| crystal | symmetry | functional | result |
|---|---|---|---|
| C12H15Cl3NO5P | P21 | r²SCAN+rVV10 shifted to the HSE06 gap | refractive index at 589 nm (along b) 1.67; refractive index at 589 nm (at 29° from a) 1.69; refractive index at 589 nm (at 24° from c) 1.74 |
| NbPd3Pt4 | I4/mmm, No. 139 | r2SCAN meta-GGA | states at the Fermi level 0.69 per eV per atom |